First-principles data

[rev-vdW-DF2] surface reaction CH₃O_ads → CH₃_ads + O_ads on single-crystal Ru(10-11) (remark: not checked against measurements): reaction energy (each species adsorbed separately) = -0.98 eV
[rev-vdW-DF2] the reaction RhCp(CO)* → Rh(Cp)* + CO* on Al/Rh-terminated RhAl(110) (remark: this method puts whole depositions too far uphill): reaction energy (each species adsorbed separately) = -0.04 eV
[RPBE//rev-vdW-DF2] reaction Mo((CH3)3CN)2Cl2* → Mo((CH3)3CN)Cl2* + (CH3)3CN* on Mo(110) (remark: this method puts whole depositions too far uphill; a bond is so stretched that an adsorbate may be little more than its pieces): reaction energy (each species adsorbed separately) = -0.51 eV
[rev-vdW-DF2] the reaction Ti(N(CH3)2)2Cl* → Ti(N(CH3)2)Cl* + N(CH3)2* on Si-terminated C54-TiSi2(111) (remark: this method puts whole depositions too far uphill): reaction energy (each species adsorbed separately) = -0.23 eV
[rev-vdW-DF2] O₂ dissociation (O₂* → 2 O*) on Rh(111) with 1.3 preadsorbed acac ligands per nm², 1.57 nm² cell, acac: acetylacetonate (remark: not checked against measurements): reaction energy (each species adsorbed separately) = -2.65 eV
[HSE06-D3(BJ)//r2SCAN+rVV10] amorphous InGaZnO₄ with 6.9 OH/nm², reaction O-H* + O-SiMe2(NMe2)* → (O)2SiMe2* + HNMe2 (later ligand exchange; following O-H* + SiMe2(NMe2)2 → O-SiMe2(NMe2)* + HNMe2; the grafted Si is bonded to one O of the surface), A = 1.16 nm² per surface cell (remark: not checked against measurements; one patch of a glass that a learned potential made): reaction energy (to the separated products, at the best site found) = 0.22 eV
[RPBE//r2SCAN+rVV10] clean Cu(111), reaction MoO2Cl2 → MoOCl2* + O* (dissociative adsorption), A = 0.88 nm² per surface cell (remark: not checked against measurements; a structure isn't fully relaxed): reaction energy (from the separated reactants to the product) = 1.64 eV
[optB88-vdW//rev-vdW-DF2] reaction TiCpCl3* + H* → TiCl3* + CpH* on N/Ti-terminated TiN(100) (remark: this method puts whole depositions too far uphill): reaction energy (each species adsorbed separately) = -0.08 eV
[HSE06-D3(BJ)//r2SCAN+rVV10] amorphous SiO₂ with 4.1 OH/nm², reaction [C4H9O3P]H* + Hf(MeCp)2Me(OMe) → [C4H9O3P]Hf(MeCp)2(OMe)* + CH4 (Hf(MeCp)2Me(OMe) = methoxo(methyl)bis(methylcyclopentadienyl)hafnium) at a full inhibitor layer of butylphosphonic acid (bound by BuPO3H2 + OH* → PC4H10O3* + H2O; 3.4 per nm²), A = 1.45 nm² per cell (remark: not checked against measurements; a spectator ligand has slipped on or left its metal; one patch of a glass that a learned potential made; the separated products may be too high; the slab has a lower form): reaction energy (from the separated reactants to the separated products) = -1.13 eV
[rev-vdW-DF2] elementary step Al(N(CH₃)₂)2* + NiCl₂* → Al(N(CH₃)₂)2Cl* + NiCl* on NiAl(110) with mixed Al/Ni termination (remark: this method puts whole depositions too far uphill): reaction energy (each species adsorbed separately) = -0.60 eV
[r2SCAN+rVV10] otherwise clean Si(001)-2×1, with its top three layers of Ge, reaction H* + H* → H2(g) (recombinative desorption) at neighbouring atoms of two dimers in one row (Ge-H and Ge-H), 2.36 nm² cell (remark: not checked against measurements; a state with two lone dangling bonds may have a lower, spin-polarized form): reaction energy (to the separated products) = 0.95 eV, reaction energy (to the adsorbed products, before desorption) = 1.16 eV
[ωB97M-V//r2SCAN+rVV10] Si(100)-(2×1):H with one H per dimer atom, reaction Si-H* + Ru(cymene)(chd) → Si-Ru(chd)(cymene·H)* (Ru(cymene)(chd) = (1,3-cyclohexadiene)(p-cymene)ruthenium), A = 1.18 nm² per cell (remark: not checked against measurements; the product is barely a minimum): reaction energy (from the separated reactants to the adsorbed products) = 0.60 eV
[r2SCAN+rVV10//rev-vdW-DF2] dissociation of adsorbed SiH₂Br₂ into SiH₂Br* and Br* on Si-terminated NbSi₂(10-12) (remark: not checked against measurements): reaction energy (each species adsorbed separately) = -0.94 eV
[HSE06-D3(BJ)//r2SCAN+rVV10] bare Ge(100), with buckled dimers (p(2×2)), etch step (*Ge)2(*GeF)GeF → (*Ge)2GeF2 + *Ge (F moving from its neighbour; once the site has reacted with 1 F2), 1.28 nm² cell (remark: not checked against measurements): reaction energy = 1.14 eV
[r2SCAN+rVV10//rev-vdW-DF2] the reaction Mo(NH2)F* → MoF* + NH2* on Mo/N-terminated β-Mo2N(001) (remark: this method puts whole depositions too far uphill): reaction energy (each species adsorbed separately) = 0.60 eV
[r2SCAN+rVV10//rev-vdW-DF2] the reaction CH3C(C)CH2* → CH3C(C)CH* + H* on Al-terminated RuAl(100) (remark: not checked against measurements): reaction energy (each species adsorbed separately) = 0.61 eV
[r2SCAN on r2SCAN+rVV10 geometries] borophosphosilicate glass (BPSG) with 3 B and 2 P atoms per 14 Si atoms (Si₂₈B₆P₄O₇₅ cell), reaction Si-O + H2 → Si-H + H-O of one molecule with one Si-O bond, attack at the Si of one SiO4 unit, 1.61 Å bond taken as typical, leaving O shared by 2 Si with a bridging angle of 137° (remark: the same calculation in r2SCAN+rVV10 missed its lab check on reaction energies; the glass is a bond-switching model): reaction energy (from the free gas and the empty glass, negative if favourable) = 1.50 eV
[rev-vdW-DF2//r2SCAN+rVV10] otherwise clean Si₀.₇₅Ge₀.₂₅(001) 2×1 surface, reaction H* + H* → H2(g) (recombinative desorption) at neighbouring atoms of two dimers in one row (Si-H and Si-H), A = 2.41 nm² per surface cell (remark: not checked against measurements; one random arrangement of the alloy): reaction energy (to the separated products) = 1.54 eV, reaction energy (to the adsorbed products, before desorption) = 1.48 eV, desorption energy of the gaseous product = 0.07 eV
[r2SCAN on r2SCAN+rVV10 geometries] AlN glass, reaction Al-N + HF → Al-F + H-N of one molecule with one Al-N bond, one representative scissile bond (1.86 Å), attacked Al centre bound to 4 N, leaving-group N bound to 4 Al at 84°, 112° and 136° to the scissile bond (remark: the same calculation in r2SCAN+rVV10 missed its lab check on reaction energies; a learned potential made the glass; other bonds change too; the search is unsure in glasses with a metal; the molecule falls apart with no barrier; the attacked bond doesn't fully break): reaction energy (from the free gas and the empty glass, negative if favourable) = 0.12 eV
[r2SCAN+rVV10] amorphous Al2O3 with 7.2 OH per nm², reaction [C6H6N]* + Mo(cht)(CO)3 → [C6H6N]Mo(cht)(CO)2* + CO (Mo(cht)(CO)3 = tricarbonyl(cycloheptatriene)molybdenum) at a full inhibitor layer of aniline (bound by aniline + OH* → C6H6N* + H2O; 4.5 per nm²), less one molecule per cell,, 1.11 nm² cell (remark: not checked against measurements; one patch of a glass that a learned potential made; the slab has a lower form): reaction energy (from the separated reactants to the separated products) = 1.08 eV
[optB88-vdW//r2SCAN+rVV10] clean W(110) surface, reaction Hacac → C5H7O2* + H* (by C-H scission; Hacac = acetylacetone (enol)), A = 1.13 nm² per cell (remark: not checked against measurements): reaction energy (from the separated reactants to the adsorbed products, with the surface annealed) = -3.02 eV
[r2SCAN+rVV10//rev-vdW-DF2] surface reaction IrF₂_ads → IrF_ads + F_ads on single-crystal Ir(211) (remark: this method puts whole depositions too far uphill): reaction energy (each species adsorbed separately) = -0.77 eV
[HSE06-D3(BJ)//r2SCAN+rVV10] amorphous HfO₂ with 6.7 OH/nm², reaction C4H10N* + H2O → BuNH2 + OH* at a full inhibitor layer of butylamine (bound by BuNH2 + OH* → C4H10N* + H2O; 4.2 per nm²), A = 1.19 nm² per cell (remark: r2SCAN+rVV10 missed its lab check on layers' densities and losses; one patch of a glass that a learned potential made): reaction energy (from the separated reactants to the adsorbed products) = -0.76 eV, reaction energy (from the separated reactants to the separated products) = -0.02 eV, desorption energy of the gaseous product = 0.75 eV
[rev-vdW-DF2] the reaction cyclo[CH(SiCl3)CHCHCHCH]* → (Cp)* + SiCl3* on Si-terminated IrSi(011) (axes b < a < c) (remark: not checked against measurements): reaction energy (each species adsorbed separately) = -0.64 eV
[RPBE//rev-vdW-DF2] surface reaction CH₃NH_ads → CH₃N_ads + H_ads on NiSi(111), Ni/Si termination (remark: not checked against measurements): reaction energy (each species adsorbed separately) = -0.09 eV
[rev-vdW-DF2] reaction AlH2(acac)* → AlH(acac)* + H* on Al/Sc-terminated Al3Sc(111), acac: acetylacetonate (remark: this method puts whole depositions too far uphill): reaction energy (each species adsorbed separately) = -0.26 eV
[r2SCAN+rVV10//rev-vdW-DF2] the reaction SiH3OC(CH3)(CHC(CH3)(O))* → SiH2OC(CH3)(CHC(CH3)(O))* + H* on Co/Si-terminated CoSi2(110) (remark: not checked against measurements; a lower, chelated state may have been missed): reaction energy (each species adsorbed separately) = -1.49 eV
[optB88-vdW//rev-vdW-DF2] the reaction Co(Me-amd)* + O* → Co(CH3NC(CH3)NCH2)* + OH* on Co(0001), Me-amd: N,N'-dimethylacetamidinate (remark: this method puts whole depositions too far uphill): reaction energy (each species adsorbed separately) = 0.08 eV
[rev-vdW-DF2] elementary step Al(C₂H₅)₃Cl* + * → Al(C₂H₅)₃* + Cl* on θ-CuAl₂(001) with Al termination (remark: this method puts whole depositions too far uphill): reaction energy (each species adsorbed separately) = -0.07 eV
[RPBE//rev-vdW-DF2] formation of SiCl₃* and SiCl₂* from SiCl₂SiCl₃* on (10-11)-oriented hexagonal MoSi₂ with a terminating Si layer (remark: not checked against measurements): reaction energy (each species adsorbed separately) = -0.77 eV
[r2SCAN+rVV10//rev-vdW-DF2] surface reaction CH₄_ads → CH₃_ads + H_ads on IrAl(110), Al/Ir termination (remark: not checked against measurements): reaction energy (each species adsorbed separately) = -0.18 eV
[rev-vdW-DF2//r2SCAN+rVV10] β-Si3N4(10-10) with 4.5 NH2 and 4.5 NH per nm², etch step (*N)2SiF2 + HF(g) + NH3(g) → (*N)SiF3 + *NH + NH3(g) (HF breaking the Si-N back bond, with NH3 as the proton's relay; once the site has reacted with 1 HF), 1.32 nm² cell (remark: not checked against measurements; other bonds change too): reaction energy (from the separated reactants to the separated products, at the best site found) = -1.08 eV